First-principles data

We ran DFT (PBEsol) on Pca2₁ Hf0.5Zr0.5O2 with 25% Ce on the cation sites (fully relaxed, single Hf12Zr12Ce8O64 SQS) (remark: not checked against measurements) and found that its K_VRH is 210 GPa and its shear modulus (Voigt–Reuss–Hill average) is 87 GPa.